Calculations on GaN with a Ga0.6Si0.4O1.03N0.44 overlayer with r2SCAN with hybrid band edges (remark: a learned potential made the glass) yield a valence band offset (barrier for holes) of 0.123 eV.
With r2SCAN with hybrid band edges, we obtain for amorphous Ga0.6Ba0.4O1.3 on GaN (remark: a learned potential made the glass) a valence band offset (barrier for holes) of 0.577 eV.